formula  case  functional  remark  result
alpha-quartz SiO₂(0001) bearing 9.7 geminal silanol groups per square nanometer  surface O atom (bonded to H and Si, and to Ta of the adsorbate; donating an H bond to O; 0.2 Å above the adsorbate-free surface's top heavy atom) beside intact adsorbed TaCl5, coverage 0.70 × 10¹⁴ cm⁻²  HSE06 ΔSCF on r2SCAN+rVV10 geometries  its lab check passed, but had no case like this  core-level O 1s binding energy (from the vacuum level of the adsorbate-free surface, calibrated to one measured line) 539.10 eV; core-level O 1s binding-energy shift (relative to the substrate's own line) 1.12 eV
Mo(110) surface with a 1/2 ML (2×1) oxygen overlayer in threefold sites  O atom (bonded to C, and to 2 Mo of the surface) of intact adsorbed tBuCOOH, coverage 0.89 × 10¹⁴ cm⁻²  RPBE ΔSCF on r2SCAN+rVV10 geometries  its lab check passed, but had no case like this  core-level O 1s binding energy (from the Fermi level, calibrated to one measured line) 532.55 eV
hydroxylated monoclinic HfO₂(1̄11) surface (2.3 terminal OH/nm², 2.3 bridging OH/nm²)  surface O atom (bonded to H and Hf, and to Si of the adsorbate; 0.1 Å above the adsorbate-free surface's top heavy atom) beside intact adsorbed SiF4, coverage 0.76 × 10¹⁴ cm⁻²  r2SCAN ΔSCF on r2SCAN+rVV10 geometries  its lab check passed, but had no case like this  core-level O 1s binding energy (from the vacuum level of the adsorbate-free surface, calibrated to one measured line) 537.81 eV; core-level O 1s binding-energy shift (relative to the substrate's own line) 2.60 eV; initial-state part of the O 1s shift (relative to the substrate's own line) 1.00 eV; final-state (screening) part of the O 1s shift (relative to the substrate's own line) 1.60 eV
hydroxylated (0001) surface of α-Al₂O₃ with a bridging OH density of 15.3 nm⁻²  surface O atom (bonded to H and 2 Al, and to Al of the adsorbate; 0.1 Å above the adsorbate-free surface's top heavy atom; one of 2 alike) beside the adsorbed product of the step O-H* + AlCl3 → O-AlCl2* + HCl, coverage 0.73 × 10¹⁴ cm⁻²  r2SCAN ΔSCF on r2SCAN+rVV10 geometries  its lab check passed, but had no case like this; the product may have lower forms  core-level O 1s binding energy (from the vacuum level of the adsorbate-free surface, calibrated to one measured line) 536.60 eV; core-level O 1s binding-energy shift (relative to the substrate's own line) 2.36 eV; initial-state part of the O 1s shift (relative to the substrate's own line) 1.75 eV; final-state (screening) part of the O 1s shift (relative to the substrate's own line) 0.61 eV
Ru(0001) with one hcp-bound O atom per four top-layer Ru atoms (2×2 periodicity)  surface O atom (bonded to 3 Ru, and to Zr of the adsorbate; 0.2 Å above the adsorbate-free surface's top heavy atom) beside intact adsorbed ZrCl4, coverage 0.99 × 10¹⁴ cm⁻²  PBEsol ΔSCF on r2SCAN+rVV10 geometries  its lab check passed, but had no case like this  core-level O 1s binding energy (from the Fermi level, calibrated to one measured line) 531.06 eV